Computed values

DD-r2SCAN run on zinc-blende gallium arsenide, Ni interstitial, in its lowest form at each charge finished: lowest principal elastic dipole moment at charge 0 (positive sign: defect expands the lattice) = 2.3 eV, middle principal value of the elastic dipole tensor Pij at q = 0 (positive = expands the crystal) = 2.3 eV, largest principal value of the elastic dipole tensor in charge state 0 (positive for lattice expansion) = 5.3 eV
hybrid DFT (HSE06) run on α-alumina (space group R-3c, #167), Cl-Zr pair (Cl_O–Zr_Al), in its lowest form at each charge (remark: the supercell may bias an open shell's anisotropy; not checked against measurements) finished: lowest principal value of the elastic dipole tensor for q = +1, EF = E_VBM (positive = expansive) = 28.1 eV, second-largest principal value of the elastic dipole tensor Pij at q = +1 with the Fermi level at the valence band edge (positive sign for expansion) = 36.6 eV, largest principal value of the elastic dipole tensor in charge state +1 with the Fermi level at the VBM (positive for lattice expansion) = 42.9 eV
DFT (r2SCAN) run on monoclinic HfO2 (space group P21/c), Ca on Hf's site next to a vacancy of O, in its lowest form at each charge (remark: not checked against measurements) finished: lowest principal elastic dipole moment at charge 0 (positive sign: defect expands the lattice) = 6.0 eV, middle principal value of the elastic dipole tensor Pij at q = 0 (positive = expands the crystal) = 7.2 eV, largest principal value of the elastic dipole tensor in charge state 0 (positive for lattice expansion) = 8.1 eV
hybrid DFT (HSE06) run on rutile SnO2 (space group P42/mnm), Ta on Sn's site next to a vacancy of Sn, in the lowest form on its migration path (remark: not checked against measurements) finished: lowest principal value of the elastic dipole tensor for q = -3, EF = E_VBM (positive = expansive) = 5.8 eV, second-largest principal value of the elastic dipole tensor Pij at q = -3 with the Fermi level at the valence band edge (positive sign for expansion) = 10.7 eV, largest principal value of the elastic dipole tensor in charge state -3 with the Fermi level at the VBM (positive for lattice expansion) = 11.7 eV
DFT-PBEsol run on rock-salt magnesium oxide, Be-vacancy pair (Be_Mg–Vac_Mg), in the lowest form on its migration path (remark: a rival form or path lies close; not checked against measurements) finished: lowest principal value of the elastic dipole tensor for q = -2, EF = E_VBM (positive = expansive) = -1.2 eV, second-largest principal value of the elastic dipole tensor Pij at q = -2 with the Fermi level at the valence band edge (positive sign for expansion) = 0.3 eV, largest principal value of the elastic dipole tensor in charge state -2 with the Fermi level at the VBM (positive for lattice expansion) = 4.8 eV
hybrid DFT (HSE06) run on silicon-I, S-vacancy pair (S_Si–Vac_Si), in its lowest form at each charge finished: lowest principal value of the elastic dipole tensor for q = +1, EF = E_VBM (positive = expansive) = -24.0 eV, second-largest principal value of the elastic dipole tensor Pij at q = +1 with the Fermi level at the valence band edge (positive sign for expansion) = -7.0 eV, largest principal value of the elastic dipole tensor in charge state +1 with the Fermi level at the VBM (positive for lattice expansion) = 2.4 eV
DFT (r2SCAN) run on β-gallium oxide, S-S pair (S_O–S_O), in its lowest form at each charge (remark: not checked against measurements) finished: lowest principal value of the elastic dipole tensor for q = +2, EF = E_VBM (positive = expansive) = 11.9 eV, second-largest principal value of the elastic dipole tensor Pij at q = +2 with the Fermi level at the valence band edge (positive sign for expansion) = 24.4 eV, largest principal value of the elastic dipole tensor in charge state +2 with the Fermi level at the VBM (positive for lattice expansion) = 33.2 eV
DFT (r2SCAN) run on 4H-silicon carbide (space group P6_3mc, #186), Ge-vacancy pair (Ge_Si–Vac_C), in its lowest form at each charge (remark: not checked against measurements) finished: lowest principal elastic dipole moment at charge 0 (positive sign: defect expands the lattice) = -8.6 eV, middle principal value of the elastic dipole tensor Pij at q = 0 (positive = expands the crystal) = -4.9 eV, largest principal value of the elastic dipole tensor in charge state 0 (positive for lattice expansion) = 16.8 eV